Calculated properties

Calculations on the (11-20) surface of InGaSb2 (P3m1) (4.5 Å film) with PBE yield a specific surface energy of 0.3 J/m^2. With MACE-MPA-0 (machine-learned potential), we obtain for a (100)-oriented orthorhombic barium hydride surface (film 13.3 angstroms in thickness) a specific surface energy of 0.4 J/m^2. With PBE, we obtain for a (100)-oriented B2 Co1 Fe1 surface (Pmn2₁) (film 4.5 angstroms in thickness) a specific surface energy of 3.0 J/m^2. With r2SCAN, we obtain for a (11-20) slab of Ga₂S₃ (gallium sesquisulfide) (R-3) (film 9.3 angstroms in thickness) (remark: doubtful: the cells may differ in a second way, such as a distortion that only some of them made, so their differences needn't come from the stated change) a specific surface energy of 0.0 J/m^2. With PBE, we obtain for the (010) surface of Rh2Cu3Al5 (Cm) (8.2 Å film) a specific surface energy of 1.5 J/m^2. Calculations on a (010)-oriented ordered Mg₀.₅Zn₀.₅O surface (Pmc2₁) (film 5.6 angstroms in thickness) with optB86b-vdW (remark: doubtful: it includes the strain energy of another functional's geometry) yield a specific surface energy of 1.4 J/m^2. When Ti (P63/mmc) is measured, the mean surface energy is 1.7 J/m². With MEAM (force field), we obtain for a (0001)-oriented alpha-titanium surface (P6₃/mmc) (film 13.8 angstroms in thickness) a specific surface energy of 2.1 J/m^2. With r2SCAN, we obtain for a (010)-oriented Al2 As1 Bi2 In1 surface (Cm) (film 6.7 angstroms in thickness) a specific surface energy of 0.5 J/m^2. Calculations on a (001) slab of CaC₂ (calcium acetylide) (I4/mmm) (film 15.8 angstroms in thickness) with PBEsol yield a specific surface energy of 0.7 J/m^2. With r2SCAN, we obtain for a (010) slab of AuSe (gold monoselenide) (C2/m) (film 3.7 angstroms in thickness) (remark: doubtful: it includes the strain energy of another functional's geometry) a specific surface energy of 0.7 J/m^2. Calculations on a (11-20)-oriented Al2 Ga1 In1 P4 surface (P3m1) (film 7.8 angstroms in thickness) with PBE (remark: doubtful: it includes the strain energy of another functional's geometry) yield a specific surface energy of 0.7 J/m^2. With PET-OMAD-S (machine-learned potential), we obtain for a (100)-oriented Co2 Ni1 Si6 surface (I4/mmm) (film 7.5 angstroms in thickness) a specific surface energy of 1.8 J/m^2.